Compound	Symmetry	System	Functional	Remark	Result
NaBa₂Ta₃O₉	P3̄m1, trigonal	V_O⁰ defect (5-fold site), 30-atom cell, from the pure elements	r2SCAN	-	formation enthalpy 7.1 eV
MnAu₄Al₂	I4/mmm, tetragonal	V_Al⁰ defect, 28-atom cell	HSE12s	doubtful	net spin magnetic moment per cell 0.101 μ_B
CaTi₂O₄	Cmcm, orthorhombic	P_Ti defect, 25% P	optB88-vdW	-	density of states N(E) averaged over approximately E_F ± 0.4 eV 0.268 states/eV per atom
YNb₂O₆	C2/m, monoclinic	-	SevenNet-0 (machine-learned potential)	without LO-TO splitting	maximum zone-center phonon frequency (no LO-TO splitting) 662 1/cm
LaTl5S4	C2/m	-	PET-OMat-S (machine-learned potential)	without LO-TO splitting	maximum zone-center phonon frequency (no LO-TO splitting) 243 1/cm
Ti₅MoSe₈	Pm, monoclinic	middle pair	r2SCAN	-	lattice parameter a 9.696 angstrom; lattice parameter b 7.110 angstrom; c lattice constant 9.888 angstrom; minimum distance between the two molybdenum atoms 3.555 angstrom
Ag4B4TeSSe6	P1	-	GW (G0W0 from PBE)	-	energy at which optical absorption first reaches 10 per micrometre 2.985 eV; reflectivity R(λ = 589 nm) 26.47 %; index of refraction n for 589 nm light 3.120; extinction coefficient κ (λ = 589 nm) 0.001; index of refraction n for 193 nm light 2.126; extinction coefficient κ (λ = 193 nm) 1.980
In4Se3S	P2/m	sheet, 2 layers	rVV10	-	hole effective mass m_h* harmonically averaged over directions 2.386 m₀
LiHfZrN₃	C2/m, monoclinic	-	HSE06	doubtful: it includes the strain energy of another functional's geometry	excess enthalpy over a mechanical mixture of P3̄m1 LiHf₂N₃ and P3̄m1 LiZr₂N₃ 1.196 meV atom⁻¹
In₂S₃	Cmc2₁, orthorhombic	-	r2SCAN+D3(BJ)	-	hole effective mass m_h* harmonically averaged over directions 0.809 m₀
Ba₂V₂O₇	C2/m, monoclinic	(110) surface, 12.3 Å film	r2SCAN+rVV10	-	IP 6.0 eV
SrPt₄P₆	C2/c, monoclinic	-	PET-OMat-S (machine-learned potential)	-	volume per atom 18 A^3/atom
Ti₂Mn₂Rh₂GaAl	P4̄m2, tetragonal	Rh_Ti⁰ defect (site 2 of 2), 32-atom cell, from the pure elements	r2SCAN	doubtful: the cells may be in different spin or electronic states, so their differences needn't come from the stated change	formation enthalpy 0.7 eV
WRh₅	P6̄2m, hexagonal	(101̄0) surface, 12.2 Å film	r2SCAN	-	work function 4.4 eV
HfTiNbSn	P4mm, tetragonal	(110) surface, 7.4 Å film	r2SCAN	-	density of states N(E) averaged over approximately E_F ± 0.2 eV 0.894 states/eV per atom
FePtNi	-	(100) slab, about 8 Å thick (on the ordered crystal's own axes), with Co for the outermost Fe	PBEsol	-	net magnetization 1.1 Bohr magnetons per atom